HfC in Fm3̄m, #225, scandium diffusing by the vacancy mechanism, on Hf's site, paired with a vacancy of Hf, rich limits set by the pure elements or spontaneous vacancies, ignoring other compounds by RPBE on r2SCAN geometries (remark: the same calculation in r2SCAN missed its lab check; a lower path may be missing; diffusion in real samples may be far faster) → Hf-rich activation energy for diffusion via equilibrium vacancies 12.13 eV, C-rich activation energy for diffusion via equilibrium vacancies 11.01 eV
RuAl in Pm3̄m, #221, antimony diffusing by the vacancy mechanism, starting from Sb on Ru's site and a vacancy of Ru, whose lowest pair has Sb moved to Al's site, rich limits set by the pure elements or spontaneous vacancies, ignoring other compounds by optB86b-vdW on r2SCAN geometries (remark: the same calculation in r2SCAN missed its lab check; may not be converged with the cell's size; an upper bound; diffusion in real samples may be far faster) → Ru-rich activation energy for diffusion via equilibrium vacancies 3.91 eV, Al-rich activation energy for diffusion via equilibrium vacancies 2.65 eV
Ni₂Al₃ in P3̄m1, #164, vanadium diffusing by the vacancy mechanism, on Al's site, paired with a vacancy of Al, rich limits set by the pure elements or spontaneous vacancies, ignoring other compounds by optB86b-vdW on r2SCAN geometries (remark: the same calculation in r2SCAN missed its lab check; an upper bound; diffusion in real samples may be far faster) → Ni-rich activation energy for diffusion via equilibrium vacancies 2.53 eV, Al-rich activation energy for diffusion via equilibrium vacancies 3.56 eV